Computed values

Compound & Space group & Case & Theory & Remark & Result \\
\hline
Ca1 O1 Se1 Zn1 & P63mc & on the lattice of CaZnOS & GGA-PBEsol & - & calculated VBM–CBM gap 2.34 eV \\
Al5 Ni1 & P-3m1 & - & EAM (force field) & - & lowest zone-centre optic mode frequency (negative when imaginary) 61.78 cm^-1 \\
As1 Ba1 K1 & F-43m & - & r2SCAN meta-GGA & - & volumetric mass density 3.515 g/cc; mean nearest-neighbour (NN) spacing 3.379 Å; cell length a 7.803 Å; avg. NN distance at the As site (8 neighbors) 3.379 Å \\
C1 In2 O1 Ti4 & P-3m1 & - & r2SCAN meta-GGA & - & intrinsic resistivity at 300 K 60.6 μΩ·cm \\
As2 Cu3 K3 & R-3m & - & GGA-PBEsol & doubtful & mean high-frequency relative permittivity 8.274; mean long-wavelength refractive index 2.877 \\
As1 Ga1 Mo1 & P4/nmm & - & r2SCAN meta-GGA & - & calculated VBM–CBM gap 0.00 eV \\
Hg1 Se2 Te1 Zn2 & Imm2 & - & r2SCAN meta-GGA & - & mean atomic volume 26.7 Å3/atom \\
ordered InAs0.75P0.25 & Cm & - & PET-OMat-S (machine-learned potential) & - & formation enthalpy -0.23 eV per atom \\
Ge1 Pt4 Si3 Ti4 & I-42m & - & GGA-PBEsol & doubtful & mean high-frequency relative permittivity 18.24; lattice thermal conductivity at room temperature, averaged over x, y and z 24.14 W m⁻¹ K⁻¹; phonon thermal conductivity κph in the plane normal to c at room temperature 24.81 W m⁻¹ K⁻¹; κL along the c axis at room temperature 22.80 W m⁻¹ K⁻¹; direction-averaged lattice contribution to the thermal conductivity at room temperature with every element isotopically pure 24.77 W m⁻¹ K⁻¹; mean long-wavelength refractive index 4.271 \\
H1 N1 Sr1 & I4mm & - & r²SCAN+D3(BJ) & - & harmonic average of the effective mass of holes over crystal directions 0.875 m_0 \\
PdPt2As2 & R-3m & on the lattice of PdPt2Sb2 & PET-OMat-S (machine-learned potential) & without LO-TO splitting & highest phonon wavenumber at q = 0 (without LO–TO splitting) 168 cm^-1 \\
SnGe3C2 & P3m1 & +0.8% biaxial strain in the (0001) plane & HSE06 hybrid DFT & - & mean atomic volume 17.1 Å3/atom \\